Compound & Symmetry & Functional & Mean radius of the first coordination shell around the zirconium site [angstrom] \\
\hline
Zr3Ni2Si3Ge & Cm & r²SCAN & 2.923 \\
monoclinic Zr₃Nb₂C₄ & C2/m & r²SCAN & 2.342 \\